Calculated properties

At the r²SCAN level, orthorhombic ordered K0.5Li0.5PuS2 (Cmcm, no. 63) shows a net magnetization of 0.59 T.
According to r2SCAN+U, monoclinic F2Li3O4V2 (P21/m, no. 11) has a net magnetization of 0.31 T.
At the r2SCAN+U+rVV10 level, α-CrI6Tl4 shows a net magnetization of 0.12 T.
At the r²SCAN level, tetragonal Co7Fe (P4/mmm, no. 123) shows a net magnetization of 2.07 T and a spin polarization ratio at the Fermi level of -52 %.
At the r2SCAN+U level, trigonal NiO6PdPu (P-31c, no. 163) shows a net magnetization of 0.45 T.
According to r²SCAN, tetragonal CuFeGa2Pt4 (P4/mmm, no. 123) has a net magnetization of 0.36 T and a spin polarization ratio at the Fermi level of -24 %.
At the r²SCAN level, orthorhombic FeMn2Pt5 (Cmmm, no. 65) shows a net magnetization of 0.46 T and a spin polarization ratio at the Fermi level of 37 %.
At the r2SCAN+rVV10 level, elpasolite Cl6Cs2EuNa shows a net magnetization of 0.23 T.